Simulation summary

Compound & Space group & Case & Method & Remark & Result \\
\hline
a-HfO2/a-SiO2 stack & - & Hf atom (bonded to 6 O at 1.94 to 2.23 Å; 4.2 Å from the defect's centre; 1.1 Å into the amorphous HfO2 from the interface) at interstitial O (charge -2; 1.4 Å into the amorphous SiO2 from the interface) in a stack & r²SCAN ΔSCF on HSE06 geometries & atoms' shifts narrowly missed their lab check; one small model of the interface; includes a wider rearrangement of the stack; a lower structure may be missing; the frozen core made Hf's shifts 21% too large in test molecules & change in the same atom's Hf 4f binding energy on introducing the defect -0.77 eV \\
HfO2/SiO2/Si(001) & - & Hf atom (bonded to 4 O at 1.99 to 2.30 Å and 1 Hf at 3.37 Å; 1.8 Å from the defect's centre; 4.6 Å into the amorphous HfO2 from the SiO2/HfO2 interface nearest the channel's upper face) at an O vacancy (charge 0; 4.5 Å into the amorphous HfO2 from the SiO2/HfO2 interface nearest the channel's upper face) in a stack & r²SCAN ΔSCF on HSE06 geometries & atoms' shifts narrowly missed their lab check; one small model of the interface; without the defect, a final state kept from drawing electrons into an empty level; a final state kept from drawing electrons into an empty level; the frozen core made Hf's shifts 21% too large in test molecules & change in the same atom's Hf 4f binding energy on introducing the defect -1.02 eV \\
a-HfO2/a-In2O3 stack & - & Hf atom (bonded to 6 O at 1.96 to 2.33 Å; 2.3 Å from the defect's centre; 0.6 Å into the amorphous HfO2 from the interface) at an O vacancy (charge 0; 1.3 Å into the amorphous In2O3 from the interface) in a stack & HSE06 ΔSCF & atoms' shifts narrowly missed their lab check; one small model of the interface; the frozen core made Hf's shifts 21% too large in test molecules & Hf 4f chemical shift from the average binding energy in the bulk-like region of the amorphous HfO2 in the absence of the defect -0.45 eV \\
a-HfO2/a-Al2O3 stack & - & Hf atom (bonded to 1 H at 1.98 Å and 5 O at 2.00 to 2.16 Å; bonded to the added H; 0.9 Å into the amorphous HfO2 from the interface) at interstitial H (charge -1; 2.3 Å into the amorphous HfO2 from the interface) in a stack & r²SCAN ΔSCF on HSE06 geometries & atoms' shifts narrowly missed their lab check; one small model of the interface; the frozen core made Hf's shifts 21% too large in test molecules & change in the same atom's Hf 4f binding energy on introducing the defect -0.58 eV \\
bixbyite O3Y2 & - & vacancy-Hf pair (VO–HfY), charge +1, on the Y site with 6 O at 2.25 to 2.33 Å, atom: Hf with 5 O at 2.07 to 2.19 Å, part of the defect & PBEsol ΔSCF on r²SCAN geometries & such values missed their lab check, which had only other elements; the frozen core may make Hf's shifts 10 to 20% too large & Hf 4f core-level binding energy shift relative to substitutional Hf on the Y site in charge state +1 -0.56 eV \\
HfZrO4 & Pc & La on Zr's site next to a vacancy of O, polar orthorhombic phase, Hf and Zr in alternate (001) planes, charge -3, on the O site with 2 Zr at 2.04 to 2.16 Å and 1 Hf at 2.13 Å, atom: Hf with 6 O at 2.05 to 2.51 Å, 2.0 Å from the defect & PBEsol ΔSCF on r²SCAN geometries & such values missed their lab check, which had only other elements; the frozen core may make Hf's shifts 10 to 20% too large & Hf 4f binding energy shift with respect to the pristine bulk -1.47 eV \\
monoclinic O2Zr & - & H-Hf pair (H_i–Hf_Zr), charge +1, atom: Hf with 7 O at 2.07 to 2.18 Å and 1 H at 2.35 Å, part of the defect & r²SCAN ΔSCF & such values missed their lab check, which had only other elements; the frozen core may make Hf's shifts 10 to 20% too large & Hf 4f core-level binding energy shift relative to substitutional Hf on the Zr site in charge state 0 0.31 eV; initial-state component of the Hf 4f XPS chemical shift, referenced to hafnium substituting for zirconium in the 0 charge state 0.30 eV; final-state relaxation contribution to the Hf 4f BE shift (reference: Hf on the Zr sublattice at charge 0) 0.01 eV \\
hexagonal La2O3 & P-3m1 & vacancy-Hf pair (VO–HfLa), charge +1, on the O site with 6 La at 2.73 Å, atom: Hf with 5 O at 2.04 to 2.20 Å, part of the defect & HSE06 ΔSCF on r²SCAN geometries & such values missed their lab check, which had only other elements; the frozen core may make Hf's shifts 10 to 20% too large & Hf 4f core-level binding energy shift relative to substitutional Hf on the La site in charge state +1 -0.52 eV \\
sandwich of m-phase HfO2(010) between molybdenum (110) slabs (oxygen content raised by 5.6 atoms per nm²) & - & Hf atom (bonded to 6 O at 2.02 to 2.21 Å and 1 H at 2.15 Å; bonded to the added H; 3.2 Å into the monoclinic HfO2(010) from the electrode's outer plane) at H on O's site (1.8 Å into the monoclinic HfO2(010) from the electrode's outer plane) in a stack & r²SCAN ΔSCF & atoms' shifts narrowly missed their lab check; one small model of the interface; a final state screened by an electron from the metal, up to 1 eV under the poorly screened one; the frozen core made Hf's shifts 21% too large in test molecules & change in the same atom's Hf 4f binding energy on introducing the defect 0.10 eV \\
orthorhombic Hf0.5Zr0.5O2(100) film on an amorphous SiO2 substrate & - & Hf atom (bonded to 5 O at 1.94 to 2.16 Å; 2.3 Å from the defect's centre; 1.1 Å into the orthorhombic Hf0.5Zr0.5O2 from the interface) at an O vacancy (charge 0; 0.6 Å into the amorphous SiO2 from the interface) in a stack & PBEsol ΔSCF on HSE06 geometries & atoms' shifts narrowly missed their lab check; one small model of the interface; the alloy is an ordered stand-in; includes a wider rearrangement of the stack; the frozen core made Hf's shifts 21% too large in test molecules & change in the same atom's Hf 4f binding energy on introducing the defect -0.45 eV; Hf 4f chemical shift due to initial-state effects, relative to the same atom in the defect-free system -0.51 eV; final-state (screening) contribution to the Hf 4f binding energy shift relative to the same atom in the defect-free structure 0.06 eV \\